First-principles data

Formula; System; Method; Remark; ¹¹⁵In C_Q [MHz]
a-InGaZnO4; "In atom (bonded to 5 O; to 6 O without the defect; 2.20 Å from the defect) at an O vacancy (charge +2; the missing O was bonded to 1 In, 1 Ga and 1 Zn; nearest metals In at 2.2 Å, Ga at 2.4 Å, Zn at 2.7 Å, Zn at 2.8 Å and In at 3.2 Å)"; HSE06 on r2SCAN geometries; "such values missed their lab check, which had only other elements; a learned potential made the glass"; 202